Computed values

formula & system & theory & remark & minimum eigenvalue of ΔP$_{ij}$ = P$_{ij}$(saddle) − ⟨P$_{ij}$(ground state)⟩, averaged over orientations, P being the elastic dipole tensor (positive for expansion) [eV] & ΔP$_{2}$ (ΔP$_{1}$ ≤ ΔP$_{2}$ ≤ ΔP$_{3}$), principal values of the saddle-point elastic dipole minus the orientation-averaged ground-state dipole, positive = expansive [eV] & largest principal value of the saddle-point elastic dipole tensor relative to the orientationally averaged ground-state dipole tensor (positive for lattice expansion) [eV] \\
\hline
c-boron nitride & Sn diffusing interstitially, path: the lowest for long-range travel, charge +2 & r²SCAN & a rival form or path lies close; not checked against measurements & -37.1 & 5.8 & 42.6 \\
sinoite (disilicon dinitride oxide) & Co diffusing interstitially, path: the lowest for long-range travel along one line, charge 0 & HSE & a rival form or path lies close; the supercell may bias an open shell's anisotropy; not checked against measurements & -1.5 & 1.5 & 3.7 \\
wurtzite beryllium monoxide & Ga diffusing interstitially, path: the lowest for long-range travel within one plane, charge +1 & HSE & a rival form or path lies close; not checked against measurements & -3.9 & 1.8 & 15.1 \\
rutile germanium(IV) oxide & Fe diffusing interstitially, path: the lowest for long-range travel along one line, charge +2 & GGA-PBEsol & a change of spin could lower the barrier; the supercell may bias an open shell's anisotropy; not checked against measurements & 0.8 & 4.4 & 4.4 \\